When Ag<sub>2</sub>Au<sub>5</sub>Ca<sub>4</sub> (P2/m) is calculated with r²SCAN, the theoretical electronic band gap E<sub>g</sub> with SOC included is 0.00 eV.